First-principles data

Within DFT-PBE, Li7Ag2N3 [R-3m] is found to have a volume of 11.8 Å³ per atom.